crystal & symmetry & system & theory & remark & result \\
\hline
a free-standing (110) film of 16 cation layers cut from rock salt (Fm-3m) ZnO & - & bare & r²SCAN+rVV10 & not checked against measurements & mean bond length in cation layer 7 (counted from the surface, mean of both faces) 2.130 Å; mean bond length in cation layer 8 (counted from the surface, mean of both faces) 2.130 Å \\
beta-Si$_3$N$_4$ (0001) (clean surface) & - & Cl atom (in Cl3Si; bonded to Si, and to Si of the surface) of reacted SiCl4 (split into Cl3Si (on N and Si) and Cl (on Si)), adsorbed at an areal density of 0.67/nm² & PBEsol ΔSCF on r²SCAN+rVV10 geometries & its lab check passed, but had no case like this; the surface is metastable, as it has a lower form; other products may be lower & core-level Cl 2p3/2 binding energy (from the vacuum level of the adsorbate-free surface, calibrated to one measured line) 206.57 eV \\
NbP & I41md & free-standing 1.17 nm thick (100) film, 7 atomic layers & r2SCAN & magnetic here, unlike the bulk, perhaps spuriously & relaxed interlayer spacing (layers 1 and 2 from the top) 1.577 Å; relaxed interlayer spacing (layers 2 and 3 from the top) 1.701 Å; relaxed interlayer spacing (layers 3 and 4 from the top) 1.675 Å \\
the reaction SiOC(CH3)(CHC(CH3)(O))* → acac* + Si* on Mo(111) & - & acac: acetylacetonate & r²SCAN+rVV10//rev-vdW-DF2 & not checked against measurements & reaction energy (each species adsorbed separately) -0.89 eV \\